r2SCAN-L gives Pd3AgCu2 [P-3m1] an average DOS within approximately ±0.2 eV of the Fermi level of 0.468 states/eV per atom.

DD-PBE0 predicts that YTl2InCl6 [No. 146] has a calculated band gap of 5.1 eV.

rev-vdW-DF2 predicts that CdHgZn3Se5 [R3m] (on the lattice of CdHgZn3S5) has a calculated smallest direct gap of 0.464 eV.

rev-vdW-DF2 gives LuRu2GeSi [Fmm2] a cell volume per atom of 17 A^3/atom.